DFT results

| compound | case | method | remark | result |
|---|---|---|---|---|
| clean Si(001)-2×1 | band of the symmetric Si-Cl stretch of Cl bonded to Si (mixed with the motion of the slab's own bonds; Si-Si stretch of Si bonded to three Cl and Si; one mode per cell) at the reacting site after the step SiHCl3(g) → SiCl3* + H* (at the two atoms of one dimer (bare Si and bare Si)), 2.4 nm² cell | rev-vdW-DF2 | the product may have lower forms | mean length of the bonds involved in the stretch 2.069 angstrom |
| hydroxylated α-cristobalite SiO$_{2}$(101) (single silanols, 4.9 OH/nm²) | band of the O-H stretch of weakly hydrogen-bonded OH bonded to Si (one mode per cell) at the reacting site before the step O-H* + InMe3 → O-InMe2* + CH4, 1.6 nm² surface cell | PBEsol | - | mean length of the bonds involved in the stretch 0.985 angstrom |
| hydroxylated monoclinic HfO2(-111), with 2.3 terminal OH and 2.3 bridging OH per nm² | band of the symmetric C-O stretch of O bonded to C and Hf (mixed with the C-C stretch of C bonded to C and two O; skeletal bend at C bonded to C and two O; one mode per cell) at the reacting site after the step OH* + CF3COOH → O2CCF3* + H2O, 1.3 nm² cell | PBEsol | the product may have lower forms | mean length of the bonds involved in the stretch 1.264 angstrom |
| Si0.5Ge0.5(100), with OH on each dimer's Si and H on its Ge, on alternate sides of the row | band of the Ge-H stretch of GeH bonded to three Si (one mode per cell), 1.2 nm² surface cell | PBEsol | one random arrangement of the alloy | mean length of the bonds involved in the stretch 1.551 angstrom |
| AlN(0001), with three F for every four top Al atoms | band of the Al-F stretch of F bonded to Al (3 modes per cell), 1.0 nm² surface cell | PBEsol | the slab has an unscreened polarization field | mean length of the bonds involved in the stretch 1.682 angstrom |
| β-Si$_{3}$N$_{4}$(0001) covered with NH$_{2}$ (6.0 nm⁻²) and NH (6.0 nm⁻²) | band of the C-H stretch of CH3 bonded to N (mixed with the symmetric C-H stretch of CH3 bonded to N; the 3rd highest in wavenumber of 3 such; 2 modes per cell) at the reacting site after the step N-H* + HfCp(NMe2)3 → N-Hf(C5H5)(NMe2)2* + HNMe2, 1.5 nm² surface cell | PBEsol | the product may have lower forms | mean length of the bonds involved in the stretch 1.114 angstrom |
| GaN(10-10) surface with each top-layer Ga capped by one OH and each top-layer N by one H | band of the antisymmetric Ga-N stretch of NH bonded to three Ga (mixed with the skeletal bend at NH bonded to three Ga; skeletal bend at Ga bonded to three N and O; 11 modes per cell), 1.0 nm² surface cell | r²SCAN+rVV10 | - | mean length of the bonds involved in the stretch 1.946 angstrom; Cartesian harmonic force constant k coupling the two atoms along their bond 8.9 eV/Å² |
| hydroxylated hexagonal La2O3(0001), with 10.0 OH per nm² | band of the O-H stretch of OH bonded to two La (mixed with the O-H stretch of OH bonded to three La; one mode per cell), 1.2 nm² cell | PBEsol | one of several forms of this termination | mean length of the bonds involved in the stretch 0.973 angstrom |
| H-passivated Ge(100)-2×1 surface made up of H–Ge–Ge–H dimers | band of the antisymmetric Hf-N stretch of N bonded to two C and Hf (mixed with the rock of CH3 bonded to N; one mode per cell) at the reacting site after the step Ge-H* + Hf(NEtMe)4 → Ge-Hf(NEtMe)3* + HNEtMe, 1.3 nm² surface cell | r²SCAN+rVV10 | the product may have lower forms | mean length of the bonds involved in the stretch 2.006 angstrom; Cartesian harmonic force constant k coupling the two atoms along their bond 19.9 eV/Å²; band composition (share of the assigned motion) 41 % |
| amorphous InGaZnO$_{4}$ with 6.9 OH/nm² | band of the O-H stretch of hydrogen-bonded OH bonded to In and Zn (one mode per cell), 1.2 nm² surface cell | rev-vdW-DF2 | one small patch, and a learned potential made the glass | mean length of the bonds involved in the stretch 0.983 angstrom |
| bare Cu(111) | band of the symmetric Cu-N stretch of NH bonded to C and two Cu (one mode per cell) at the reacting site after the step aniline → NHPh* + H* (aniline dissociates at a bond to H), 0.9 nm² cell | rev-vdW-DF2 | the product may have lower forms | mean length of the bonds involved in the stretch 2.050 angstrom |
| hydroxylated rutile SnO2(110), with 4.7 terminal OH and 4.7 bridging OH per nm² | band of the Sn-O stretch of OH bonded to Sn (mixed with the torsion of OH bonded to Sn; 6 modes per cell), 1.3 nm² surface cell | PBEsol | - | mean length of the bonds involved in the stretch 2.054 angstrom |